{"formula": "an intermediate of the gas-phase ligand exchange Sn(C2H5)Cl + Zn(C2H5)2 → Sn(C2H5)2 + Zn(C2H5)Cl", "case": "singlet, with both the old and the new bonds, off the path", "xc": "ωB97X-D3(BJ)", "Zn–Cl separation for the bond created by the reaction [angstrom]": 2.31, "Zn-Cl Mayer bond order (bond formed by the reaction)": 0.63}